Computed values

Within transition-state theory on PBE0-D3(BJ), the gas-phase reaction Ru(dmpd)2 + NH3 → Ru(dmpd)(NH2) + Hdmpd (dmpd: 2,4-dimethylpentadienyl) (remark: not checked against measurements; the saddle lies below the separated products; the barrier from the reactants' complex may be much higher) is found to have a log10 of the pseudo-first-order rate constant in s⁻¹ at 100 Pa of co-reactant and 200 °C of -7.1, a log10 of the pseudo-first-order rate constant in s⁻¹ at 100 Pa of co-reactant and 300 °C of -4.0 and a log10 of the pseudo-first-order rate constant in s⁻¹ at 100 Pa of co-reactant and 400 °C of -3.0.
Li-Ti co-doped wurtzite GaN with 2.08% Li and 4.17% Ti on the cation sites (stress-free, one quasi-random Ga45Ti2LiN48 cell) was studied in HSE (remark: not checked against measurements), where its k_t² equals 1.7 %.